Calculated properties

compound, case, theory, remark, binding energy before reaction (negative if bound) [eV], ΔE_rxn from the separated reactants to the separated products [eV], "ΔE_rxn from the separated reactants to the separated products, at the most favourable site found [eV]", reaction energy excluding product desorption (separated reactants to adsorbed products) [eV], energy required to desorb the gaseous product [eV]
α-cristobalite SiO2(101) with single silanols (one OH per surface Si) at 4.9 per nm², "reaction O-Hf(C5H5)(NMe2)2* + H2O → O-Hf(NMe2)2(OH)* + CpH (co-reactant's ligand exchange; following O-H* + HfCp(NMe2)3 → O-Hf(C5H5)(NMe2)2* + HNMe2; the grafted Hf is bonded to one O of the surface), 1.63 nm² cell", r2SCAN+rVV10, not checked against measurements, -0.79, 0.20, 0.14, -0.29, 0.49